TiW2Ta2 (Cm, no. 8), uniaxial strain ε = -2.4% along [001]
functional: PET-OMat-S (machine-learned potential)
atomic volume: 17 Å^3/atom